Computed values

trigonal magnesium yttrium aluminum germanide (MgYAlGe₂) [P3m1, trigonal] by HSE06 hybrid DFT (remark: doubtful: it includes the strain energy of another functional's geometry) → ΔH_f -0.6 eV per atom
hexagonal intermetallic Mo₂Ru₃Ni [P6̄m2, hexagonal] by HSE06 hybrid DFT (remark: doubtful: it includes the strain energy of another functional's geometry) → ΔH_f 0.1 eV per atom
orthorhombic ordered Mg₀.₂Cd₀.₄Hg₀.₄S [Imm2, orthorhombic] by BEEF-vdW (remark: doubtful: it includes the strain energy of another functional's geometry) → ΔH_f -0.6 eV per atom
tetragonal intermetallic La₄YSn₃ [I4/mcm, tetragonal] by r2SCAN+SOC (remark: doubtful: it includes the strain energy of another functional's geometry) → ΔH_f -0.9 eV per atom
trigonal sodium thorium arsenide (Na₂ThAs₂) [P3̄m1, trigonal] by r2SCAN-L (remark: doubtful: it includes the strain energy of another functional's geometry) → ΔH_f -1.0 eV per atom
PbCdSnTe3 [Imm2] by PET-OMat-S (machine-learned potential) → ΔH_f -0.3 eV per atom
KCaBr3 [R-3] by TM (remark: doubtful: it includes the strain energy of another functional's geometry) → ΔH_f -2.1 eV per atom
orthorhombic BiSeCl [Pnma, orthorhombic] by r2SCAN+D4 → ΔH_f -0.8 eV per atom
tetragonal intermetallic WFe₂Al [P4/mmm, tetragonal] by BLYP (remark: doubtful: it includes the strain energy of another functional's geometry) → ΔH_f -0.1 eV per atom
orthorhombic Ir₃Mn₃Zr₃SiGe₂ [Imm2, orthorhombic] by r2SCAN meta-GGA → ΔH_f -0.4 eV per atom
tetragonal aluminum molybdenum oxide (Al₂MoO₆) [P4₂/mnm, tetragonal] by WC (remark: doubtful: it includes the strain energy of another functional's geometry) → ΔH_f -2.6 eV per atom
tetragonal intermetallic W₂RuNi [I4/mmm, tetragonal] by r2SCAN+rVV10 → ΔH_f 0.0 eV per atom
trigonal vanadium germanide (V₁₀Ge₇) [P3̄1m, trigonal] by optPBE-vdW (remark: doubtful: it includes the strain energy of another functional's geometry) → ΔH_f -0.3 eV per atom
MoCoNi2Si5 [Imm2] by r2SCAN meta-GGA → ΔH_f -0.3 eV per atom
β-MoMgO₄ [C2/m, monoclinic] by SCAN (remark: doubtful: it includes the strain energy of another functional's geometry) → ΔH_f -2.6 eV per atom; vs experimental value: formation enthalpy = -1401.2 kJ/mol (298 K)
Mn2FePd3Ni3 [R32] by r2SCAN meta-GGA (remark: not the ground state) → ΔH_f -0.1 eV per atom